First-principles data

Crystal & Symmetry & System & Functional & Remark & Result \\
\hline
AlN & - & Cl dopant on a N site, charge +2, atom: Al with 3 N at 1.82 to 1.83 Å and 1 Cl at 2.29 Å, 2.3 Å from the defect & r2SCAN ΔSCF & such values missed their lab check, which had only other elements & binding-energy shift of the Al 2p photoemission peak from its position in the defect-free material 1.55 eV; Al 2p initial-state CLS vs. defect-free bulk 1.56 eV; core-hole screening component of the aluminum 2p XPS chemical shift vs. the defect-free crystal -0.01 eV \\
α-Al2O3 & R-3c & F on O's site next to interstitial H, charge -2, atom: Al with 1 H at 1.54 Å, 1 F at 1.83 Å and 3 O at 1.86 to 2.31 Å, 1.3 Å from the defect & PBEsol ΔSCF on r2SCAN geometries & such values missed their lab check, which had only other elements & binding-energy shift of the Al 2p photoemission peak from its position in the defect-free material -2.03 eV \\
Al$_{2}$O$_{3}$/Si(001) stack & - & Al atom (bonded to 4 O at 1.67 to 1.83 Å; 1.6 Å into the amorphous Al2O3 from the interface) in a stack & PBEsol ΔSCF on HSE06 geometries & atoms' shifts narrowly missed their lab check; one small model of the interface; the frozen core made Al's shifts 12% off in test molecules & ΔBE(Al 2p) vs. the amorphous Al$_{2}$O$_{3}$ interior mean -0.82 eV; initial-state contribution to the Al 2p core-level shift relative to the mean line inside the amorphous Al$_{2}$O$_{3}$ -0.62 eV; final-state screening component of the Al 2p XPS shift from the mean line in the bulk-like region of the amorphous Al$_{2}$O$_{3}$ -0.20 eV \\
a-Al$_{2}$O$_{3}$ on a-SiO$_{2}$ & - & Al atom (bonded to 4 O at 1.75 to 1.80 Å; 2.4 Å from the defect's centre; 4.2 Å into the amorphous Al2O3 from the interface) at an O vacancy (charge +2; 4.4 Å into the amorphous Al2O3 from the interface) in a stack & r2SCAN ΔSCF on HSE06 geometries & atoms' shifts narrowly missed their lab check; one small model of the interface; includes a wider rearrangement of the stack; the frozen core made Al's shifts 12% off in test molecules; not converged with the cell's size & Al 2p core-level shift (CLS) referenced to the same atom in the defect-free cell 2.17 eV \\
Al$_{2}$O$_{3}$/Al$_{0.25}$Ga$_{0.75}$N(0001) stack & - & Al atom (bonded to 3 O at 1.69 to 1.72 Å; 2.1 Å from the defect's centre; 4.6 Å into the amorphous Al2O3 from the interface at the Ga face (0001) of Al0.25Ga0.75N) at an O vacancy (charge +2; 4.8 Å into the amorphous Al2O3 from the interface at the Ga face (0001) of Al0.25Ga0.75N) in a stack & r2SCAN ΔSCF on HSE06 geometries & atoms' shifts narrowly missed their lab check; one small model of the interface; the glass has partly ordered; includes a wider rearrangement of the stack; the frozen core made Al's shifts 12% off in test molecules; includes this model's interface dipole & shift in the aluminum 2p core-electron binding energy from its mean inside the pristine Al$_{0.25}$Ga$_{0.75}$N 3.01 eV \\
a-Al$_{2}$O$_{3}$ on a-InGaZnO$_{4}$ & - & Al atom (bonded to 4 O at 1.75 to 1.80 Å; 3.2 Å from the defect's centre; 0.4 Å into the amorphous Al2O3 from the interface) at interstitial H (charge +1; 2.2 Å into the amorphous InGaZnO4 from the interface) in a stack & HSE06 ΔSCF & atoms' shifts narrowly missed their lab check; one small model of the interface; includes a wider rearrangement of the stack; the frozen core made Al's shifts 12% off in test molecules & Al 2p core-level shift (CLS) referenced to the same atom in the defect-free cell 0.55 eV \\